At the Boltzmann equation in r²SCAN level, ZnInGaTe₄ (space group I4̄) shows a share of the lattice thermal conductivity that is tunnelling between modes at 300 K by the Boltzmann equation in r2SCAN of 0.97 %, a ratio of the best direction's lattice thermal conductivity to the worst's at 300 K by the Boltzmann equation in r2SCAN of 1.16, a lattice thermal conductivity in its worst direction at 300 K by the Boltzmann equation in r2SCAN of 3.98 W/(m K), a mean width of the phonons, as a share of their frequency, at 300 K by the Boltzmann equation in r2SCAN of 0.96 % and a mean lattice thermal conductivity at 300 K by the Boltzmann equation in r2SCAN of 4.41 W/(m K).
At the r²SCAN+U, for one domain at 0 K level, Li₈CoO₆ (space group P6₃cm) shows a size of the longitudinal piezoelectric coefficient d along c of 0.1 pC/N.